When Al(acac) adsorbed on Al-terminated RuAl(100) (acac: acetylacetonate) is calculated with RPBE//rev-vdW-DF2 (remark: the same calculation in rev-vdW-DF2 missed its lab check), the formation energy referenced to solid Al and gas-phase CH4, H2O and H2 is 4.91 eV.